compound, system, theory, remark, result
dissociation of GeH3F into GeH2F and H in the gas phase, -, ωB97M-V//ωB97X-D3(BJ), not checked against measurements, bond dissociation energy (BDE) at 0 K 3.53 eV
fcc Ir bicrystal with an asymmetric 52.2° Σ75 boundary (3 -4 0)∥(2 -11 10) and interstitial O at the boundary, "MLFF-screened site, rank 42 out of 132 counting from the most stable, areal solute concentration 0.9 atoms/nm²", RPBE, not checked against measurements, "segregation energy E_seg, referenced to the lowest-energy site in bulk Ir (negative means segregation is favorable) -0.79 eV"
zincblende GaP, "Si in an interstitial position, q = +2", PBEsol, "from a small supercell, whose images affect the defect strongly", silicon–phosphorus distance for the 4 closest phosphorus neighbors 2.37 Å; radial force constant k_r between Si and each of its 4 nearest P neighbours 3.9 eV/Å²; silicon–gallium distance for the 6 closest gallium neighbors 2.88 Å; radial force constant k_r between Si and each of its 6 nearest Ga neighbours 2.5 eV/Å²
"Rh/Rh(111), single adatom at a B-type step with alternating Rh and Ti edge atoms", -, transition-state theory on PBEsol, "the same calculation in r2SCAN+rVV10 missed its lab check on barriers; the adatom is metastable, as it's lower once it enters or rearranges the surface; the added element's arrangement is assumed; the prefactor is assumed, and may be tenfold off; only a scale, as the barrier is under 3 kT", "exchange-mediated step-descent rate per path, 25 °C 1.4e+12 s⁻¹; exchange-mediated step-descent rate per path, 100 °C 1.5e+12 s⁻¹; exchange-mediated step-descent rate per path, 250 °C 1.7e+12 s⁻¹; exchange-mediated step-descent rate per path, 400 °C 1.8e+12 s⁻¹"